When an ordered monolayer of the sulfonic acid C18H38O3S (R-SO3H → RSO3* + H*, R = octadecyl, H* on a surface anion) on bare (001)-oriented monoclinic ZrO2 surface (3.73 molecules/nm², 1 per cell) is calculated with r²SCAN+rVV10 on rev-vdW-DF2 geometries (remark: this kind of calculation missed its lab check; such changes were mostly too negative; the surface may rebuild to a lower form), the change in work function on coating (the step in the vacuum level, with no band bending) is -0.92 eV.

When an ordered monolayer of the phosphonic acid C7H9O3P (R-PO(OH)2 → RPO3H* + H*, R = benzyl, H* on a surface anion) on bare GaN(10-10) (3.04 molecules per nm², 1 per cell) is calculated with r²SCAN+rVV10 on rev-vdW-DF2 geometries (remark: this kind of calculation missed its lab check; such changes were mostly too negative; protons moved, so the layer isn't quite the equation's product), the change in work function on coating (the step in the vacuum level, with no band bending) is 0.80 eV.

We ran rev-vdW-DF2 on an ordered monolayer of the sulfonic acid C4H10O3S (R-SO3H → RSO3* + ½ H2, R = butyl) on bare (111)-oriented rhodium surface (4.6 molecules/nm², 2 per cell) (remark: this kind of calculation missed its lab check; such changes were mostly too negative) and found that its change in work function on coating is -1.39 eV.

When an ordered monolayer of the phosphonic acid C4H11O3P (R-PO(OH)2 → RPO3H* + ½ H2, R = butyl) on bare WC(0001), ending in W (3.9 molecules/nm², 2 per cell) is calculated with BEEF-vdW on rev-vdW-DF2 geometries (remark: this kind of calculation missed its lab check; such changes were mostly too negative), the change in work function on coating is -2.64 eV.

When an ordered monolayer of the alkyne C20H38 (R-C≡CH → RCC* + ½ H2, R = octadecyl) on bare (111)-oriented iridium surface (3.93 molecules/nm², 1 per cell) is calculated with rev-vdW-DF2 (remark: this kind of calculation missed its lab check; such changes were mostly too negative), the change in work function on coating is -1.87 eV.

We ran rev-vdW-DF2 on an ordered monolayer of the thiol C4H10S (R-SH → RS* + ½ H2, R = butyl) on bare (110)-oriented niobium surface (4.34 molecules/nm², 1 per cell) (remark: this kind of calculation missed its lab check; such changes were mostly too negative) and found that its change in work function on coating is -2.13 eV.

When an ordered monolayer of the carboxylic acid C13H26O2 (R-COOH → RCOO* + ½ H2, R = dodecyl) on bare CoSi2(111), ending in a Si-Co-Si trilayer (3.28 molecules per nm², 2 per cell) is calculated with BEEF-vdW on rev-vdW-DF2 geometries (remark: this kind of calculation missed its lab check; such changes were mostly too negative), the change in work function on coating is -2.23 eV.

When an ordered monolayer of the phosphonic acid C12H24F3O3P (R-PO(OH)2 → RPO3H* + ½ H2, R = 12,12,12-trifluorododecyl) on bare (111)-oriented silver surface (4.63 molecules/nm², 1 per cell) is calculated with BEEF-vdW on rev-vdW-DF2 geometries (remark: this kind of calculation missed its lab check; such changes were mostly too negative), the change in work function on coating is 1.00 eV.

When an ordered monolayer of the aminosilane C8H21NSi (O-H* + R-SiMe2(NMe2) → O-SiMe2R* + HNMe2, R = butyl) on Si(111), with one OH on each top Si atom (2.61 molecules/nm², 1 per cell) is calculated with r²SCAN+rVV10 on rev-vdW-DF2 geometries (remark: this kind of calculation missed its lab check; such changes were mostly too negative), the change in work function on coating (the step in the vacuum level, with no band bending) is -0.15 eV.

We ran r²SCAN+rVV10 on rev-vdW-DF2 geometries on an ordered monolayer of the thiol C6H5F9S (R-SH → RS* + ½ H2, R = 1H,1H,2H,2H-perfluorohexyl) on pristine (100) face of TiN (3.2 molecules/nm², 2 per cell) (remark: this kind of calculation missed its lab check; such changes were mostly too negative) and found that its change in work function on coating is 2.18 eV.

When an ordered monolayer of the phosphonic acid C4H11O3P (R-PO(OH)2 → RPO3* + H2, R = butyl) on pristine (110) face of RuAl (3.19 molecules/nm², 2 per cell) is calculated with r²SCAN+rVV10 on rev-vdW-DF2 geometries (remark: this kind of calculation missed its lab check; r2SCAN+rVV10's magnetism here may be an artefact; such changes were mostly too negative; the molecules pull a cation off the surface, and may etch it), the change in work function on coating is -1.43 eV.

When an ordered monolayer of the phosphonic acid C8H19O3P (R-PO(OH)2 → RPO3H* + ½ H2, R = octyl) on bare (10-10)-oriented ruthenium surface (4.36 molecules/nm², 1 per cell) is calculated with BEEF-vdW on rev-vdW-DF2 geometries (remark: this kind of calculation missed its lab check; such changes were mostly too negative), the change in work function on coating is -1.36 eV.

We ran optB88-vdW on rev-vdW-DF2 geometries on an ordered monolayer of the phosphonic acid C6H6F9O3P (R-PO(OH)2 → RPO3H* + H*, R = 1H,1H,2H,2H-perfluorohexyl, H* on a surface anion) on clean rutile SnO2(110) slab (3.11 molecules/nm², 2 per cell) (remark: this kind of calculation missed its lab check; sensitive to the slab's thickness; such changes were mostly too negative; a proton has passed between the heads, so the equation gives their average form) and found that its change in work function on coating (the step in the vacuum level, with no band bending) is 0.13 eV.

We ran r²SCAN+rVV10 on rev-vdW-DF2 geometries on an ordered monolayer of the phosphonic acid C6H2F5O3P (R-PO(OH)2 → RPO3H* + ½ H2, R = pentafluorophenyl) on bare (111)-oriented platinum surface (3.75 molecules/nm², 2 per cell) (remark: this kind of calculation missed its lab check; such changes were mostly too negative; includes a rearrangement of the surface) and found that its change in work function on coating is -0.47 eV.

We ran rev-vdW-DF2 on an ordered monolayer of the carboxylic acid C11H5F17O2 (R-COOH → RCOO* + ½ H2, R = 1H,1H,2H,2H-perfluorodecyl) on bare Al(111) (2.9 molecules per nm², 1 per cell) (remark: this kind of calculation missed its lab check; such changes were mostly too negative; a thicker slab binds a little more weakly) and found that its change in work function on coating is 0.30 eV.

When an ordered monolayer of the carboxylic acid C12H24O3 (R-COOH → RCOO* + H*, R = 11-hydroxyundecyl, H* on a surface anion) on bare (001)-oriented monoclinic HfO2 surface (3.79 molecules/nm², 1 per cell) is calculated with BEEF-vdW on rev-vdW-DF2 geometries (remark: this kind of calculation missed its lab check; such changes were mostly too negative; the surface may rebuild to a lower form; includes a rearrangement of the surface), the change in work function on coating (the step in the vacuum level, with no band bending) is -1.75 eV.

We ran BEEF-vdW on rev-vdW-DF2 geometries on an ordered monolayer of the amine C8H19N (R-NH2 → RNH2*, R = octyl) on pristine (10-10) face of AlN (3.24 molecules/nm², 1 per cell) (remark: this kind of calculation missed its lab check; such changes were mostly too negative; protons moved, so the layer isn't quite the equation's product) and found that its change in work function on coating (the step in the vacuum level, with no band bending) is -0.23 eV.

When an ordered monolayer of the thiol C12H23F3S (R-SH → RS* + ½ H2, R = 12,12,12-trifluorododecyl) on bare NiAl(110) (4.33 molecules per nm², 1 per cell) is calculated with r²SCAN+rVV10 on rev-vdW-DF2 geometries (remark: this kind of calculation missed its lab check; such changes were mostly too negative), the change in work function on coating is -0.34 eV.

We ran rev-vdW-DF2 on an ordered monolayer of the thiol C18H38S (R-SH → RS* + ½ H2, R = octadecyl) on bare (110)-oriented tantalum surface (4.35 molecules/nm², 1 per cell) (remark: this kind of calculation missed its lab check; such changes were mostly too negative) and found that its change in work function on coating is -2.43 eV.

We ran rev-vdW-DF2 on an ordered monolayer of the alcohol C10H5F17O (R-OH → RO* + ½ H2, R = 1H,1H,2H,2H-perfluorodecyl) on bare (110)-oriented molybdenum surface (2.38 molecules/nm², 1 per cell) (remark: this kind of calculation missed its lab check; such changes were mostly too negative) and found that its change in work function on coating is -0.67 eV.

We ran BEEF-vdW on rev-vdW-DF2 geometries on an ordered monolayer of the thiol C6H6S (R-SH → RS* + H*, R = phenyl, H* on a surface anion) on clean rutile TiO2(110) slab (5.23 molecules/nm², 2 per cell) (remark: this kind of calculation missed its lab check; sensitive to the slab's thickness; such changes were mostly too negative; not every molecule is bonded to the surface; protons moved, so the layer isn't quite the equation's product) and found that its change in work function on coating (the step in the vacuum level, with no band bending) is -0.56 eV.

We ran BEEF-vdW on rev-vdW-DF2 geometries on an ordered monolayer of the alkyne C14H26 (R-C≡CH → RCC* + ½ H2, R = dodecyl) on bare (111)-oriented nickel surface (5.5 molecules/nm², 2 per cell) (remark: this kind of calculation missed its lab check; such changes were mostly too negative) and found that its change in work function on coating is -1.33 eV.

We ran r²SCAN+rVV10 on rev-vdW-DF2 geometries on an ordered monolayer of the carboxylic acid C11H5F17O2 (R-COOH → RCOO* + H*, R = 1H,1H,2H,2H-perfluorodecyl, H* on a surface anion) on bare hexagonal La2O3(0001) (2.99 molecules/nm², 2 per cell) (remark: this kind of calculation missed its lab check; such changes were mostly too negative; includes a rearrangement of the surface) and found that its change in work function on coating (the step in the vacuum level, with no band bending) is 0.01 eV.

We ran r²SCAN+rVV10 on rev-vdW-DF2 geometries on an ordered monolayer of the sulfonic acid C6H6O3S (R-SO3H → RSO3* + H*, R = phenyl, H* on a surface anion) on pristine (100) face of MgO (4.55 molecules/nm², 2 per cell) (remark: this kind of calculation missed its lab check; such changes were mostly too negative) and found that its change in work function on coating (the step in the vacuum level, with no band bending) is 0.22 eV.